Calculated properties

| crystal | symmetry | system | method | remark | result |
|---|---|---|---|---|---|
| a-InGaO (In:Ga = 2:1) | - | In atom (bonded to 5 O; 3.93 Å from the defect) at interstitial H (charge +1; as a hydroxyl; nearest metals In at 2.5 Å, In at 2.7 Å, In at 2.7 Å, In at 2.8 Å and In at 2.9 Å) | HSE06 on r2SCAN geometries | such values missed their lab check, which had only other elements; a learned potential made the glass; the sign means little, as η is near 1 | C_Q(¹¹⁵In) 169 MHz |
| gas-phase oxygen transfer Ru(CH3)Cp(CO) + N2O → RuO(CH3)Cp(CO) + N2 | - | - | r2SCAN-D4 on a saddle from the learned potential OrbMol-v2 | not checked against measurements; DFT didn't confirm this saddle; a far lower saddle may exist | transition-state electronic energy relative to the separated reactants, triplet path, step 2 of 2 39.6 kJ mol⁻¹ |
| corundum (Al2O3) | - | Ge–Ga defect pair (Ge_Al–Ga_Al), charge +1, atom: Ga with 6 O at 1.87 to 2.10 Å, part of the defect | r²SCAN | - | Ga Bader charge q (ground state) 1.98 e |
| BN | #216 | antisite B on the N sublattice (B_N), net spin 2 μB at charge 0 and 1 μB at charge -1 | HISS | the spin is unsure; from an extrapolated curve; such barriers missed their lab check, and real ones can be far lower | classical thermal barrier for electron capture from the 1D configuration-coordinate model, starting charge state 0 2.04 eV; height of the crossing point above the initial-state minimum in the configuration coordinate diagram, hole capture at q = -1 1.69 eV |
| amorphous InGaZnO4 slab bearing 6.9 OH per square nanometer of surface | - | band of the antisymmetric Si-C stretch of CH3 bonded to Si (mixed with the rock of CH3 bonded to Si; skeletal bend at Si bonded to two C, N and O; one mode per cell) at the reacting site before the step O-H* + O-SiMe2(NMe2)* → (O)2SiMe2* + HNMe2 (earlier: SiMe2(NMe2)2 binds at O-H and loses NMe2 as HNMe2), 1.2 nm² cell | r2SCAN+rVV10 | such values missed their lab check in r2SCAN+rVV10; one small patch, and a learned potential made the glass | vibrational frequency in the harmonic approximation 797 cm-1 |
| Ru(0001) surface with a 1/4 ML p(2×2) oxygen adlayer in hcp hollow sites | - | surface O atom (bonded to 3 Ru, and to Hf of the adsorbate; 0.1 Å above the adsorbate-free surface's top heavy atom) beside intact adsorbed Hf(NEt2)4, coverage 0.57 per nm² | RPBE ΔSCF on r2SCAN+rVV10 geometries | its lab check passed, but had no case like this | O 1s core-level binding energy relative to EF (calibrated against one experimental peak) 530.46 eV |
| monoclinic (P21/c) Hf0.5Zr0.5O2 with N on 3.12% of the anion sites and compensating vacancies on 1.56% of the O sites | - | clamped to the polar phase's (111) plane at 0% biaxial strain, in its own lowest orientation, one quasi-random Hf16Zr16O61N2 cell | r2SCAN+rVV10 | not checked against measurements; the monoclinic phase is strongly distorted | orientationally averaged static dielectric constant, clamped cell 25.2; static relative permittivity perpendicular to the film, strain fixed, long axis ~55° and twofold axis ~55° from the normal, normal in its acute angle 21.3; average high-frequency dielectric constant ε∞ 4.80; lowest principal static dielectric constant at constant strain 16.8; intermediate principal clamped static permittivity ε^S 23.6; highest principal component of the static clamped-strain permittivity 35.2 |
| gaseous MgS | - | name: magnesium monosulfide | G0W0@ωB97X-D3(BJ)//ωB97X-D3(BJ) | - | binding energy of occupied level 1, counted from the highest, with levels of like energy grouped 7.8 eV |
| cubic Y2O3 | - | vacancy–Ge defect pair (V_Y–Ge_Y), charge -2, on the Y site with 6 O at 2.28 Å and the Y site with 6 O at 2.25 to 2.33 Å, atom: Ge with 4 O at 1.76 to 1.82 Å, part of the defect | r²SCAN | - | Ge Bader charge q (ground state) 2.37 e |
| GaN(10-10), with one F on each top Ga and one H on each top N | - | etch step *NH + HI(g) → I (on 1 Ga) + *NH-H (HI splitting its H-I bond), 0.99 nm² cell | HSE06-D3(BJ)//r2SCAN+rVV10 | - | theoretical Eg of the thin slab before reaction, surface states included 3.85 eV; vacuum-referenced highest occupied eigenvalue of the slab prior to the step -8.71 eV; vacuum-aligned LUMO level of the starting slab -4.86 eV; theoretical gap between the highest occupied and lowest unoccupied levels of the thin slab at the TS, including surface states 2.85 eV; theoretical energy gap Eg of the thin slab with its surface states after reaction, before product desorption 3.32 eV |
| single Bi atom adsorbed on 4H-SiC(0001) whose top-layer Si atoms each carry one H | - | unreacted with the surface | r2SCAN+rVV10 | this method missed its lab check; rests on an intact structure that is metastable against reacting with the surface | energy released on adsorbing a free atom from vacuum (positive if exothermic) 0.16 eV |
| bare GaAs(110) surface | - | reaction Te(C2H5)2(g) → TeC2H5* + C2H5* (dissociative adsorption; TeC2H5 goes to the Ga atom and C2H5 to the As atom) at two bonded surface atoms (bare Ga and bare As), 1.35 nm² cell | rev-vdW-DF2//r2SCAN+rVV10 | r2SCAN+rVV10 missed its lab check on barriers | forward reaction barrier from the adsorbed state 1.69 eV; energy of the transition state above the separated reactants 0.46 eV; reverse barrier 1.82 eV |
| initially clean Ir(100) after adsorption of 3.4 I atoms per nm² | - | 1.18 nm² cell | r2SCAN+rVV10 | - | mean QTAIM (Bader) atomic charge of added I bonded to 4 Ir 0.04 e; mean I-Ir bond length for added iodine bonded to 4 Ir 2.730 angstrom |
| initially clean Ta(110) after adsorption of 13.0 Cl atoms per nm² | - | removal of one surface atom as Ta(g), 0.92 nm² cell | rev-vdW-DF2//r2SCAN+rVV10 | not checked against measurements; an upper bound | ΔE_rem (minimum over sites found, any ligands supplied by the surface) 10.11 eV |
| interstitial H in amorphous In-Si oxide (In:Si = 5:1) | - | 155-atom sample no. 3, Fermi level at the conduction band minimum, against ½H2 | r²SCAN | a learned potential made the glass; not checked against measurements; includes a lasting rearrangement of the glass | E_form at the most stable site (OH beside 2 trapped e⁻, q = -1) -0.27 eV |
| tetragonal SrTiO3 | - | H–Mg defect pair (H_i–Mg_Ti), charge 0, spin 1/2, about C1 symmetry, nucleus: O with 2 Ti at 1.92 to 2.05 Å and 2 Sr at 2.66 to 2.69 Å, 2.55 Å from the atom with the most spin | HSE06 | this charge is never the stable one; some of the distortion may be the host's own | ¹⁷O A_iso -21.3 MHz; ¹⁷O anisotropic hfi parameter (A∥ − a)/2 -23.2 MHz; ¹⁷O quadrupolar coupling constant CQ -2.54 MHz; η 0.61; net unpaired spin inside the atomic Voronoi polyhedron 0.139 electrons; atomic s spin population ρs (PAW sphere) 0.004 electrons |